Simulation summary

When the (Hf_Si + Ge_Si) complex in β-silicon nitride (charge -1, spin 1/2, about C1 symmetry, nucleus: Ge with 4 N at 1.79 to 1.83 Å, part of the defect, 3.33 Å from the atom with the most spin) is calculated with DD-PBE0 on HSE06 geometries (remark: this charge is never the stable one; the isotropic part lacks core polarization), the isotropic ⁷³Ge hyperfine coupling a is 0.00 MHz and the axial ⁷³Ge hyperfine coupling b (A∥ = a + 2b) is -0.11 MHz. When Bi on Si's site in Si2N2O [Cmc21] (net spin 1 μB at charge 0 and 0 μB at charge -1) is calculated with DFT (r2SCAN) (remark: other motions may carry the capture; such barriers missed their lab check, and real ones can be far lower), the Marcus capture barrier (electron capture at charge 0) is 1.88 eV. We ran transition-state theory with Eckart tunneling on CCSD(T)//ωB97X-D3(BJ) on the vapor-phase conversion of RhCl(CO) into RhHBrCl(CO) via HBr oxidative addition (remark: the same calculation in ωB97M-V missed its lab check on rates; needs a change of spin, so may be far slower; may be far slower at low pressure; a path in another spin may be far faster; its basis overbinds saddles with such heavy atoms, so the barrier is probably too low) and found that its log10 of the rate constant in cm³ molecule⁻¹ s⁻¹ (100 °C, triplet path, high-pressure limit) is -12.4, its log10 of the rate constant in cm³ molecule⁻¹ s⁻¹ (200 °C, triplet path, high-pressure limit) is -12.2, its log10 of the rate constant in cm³ molecule⁻¹ s⁻¹ (300 °C, triplet path, high-pressure limit) is -12.1 and its log10 of the rate constant in cm³ molecule⁻¹ s⁻¹ (400 °C, triplet path, high-pressure limit) is -12.0. When the point defect Nb_Y in trigonal yttrium oxyfluoride is calculated with G0W0@r²SCAN + r²SCAN relaxation energies (remark: less sure for a partly filled d or f shell; the host's gap may be too narrow; not converged with the cell's size; not checked against measurements), the transition level above valence band (+2/+1) is 4.08 eV.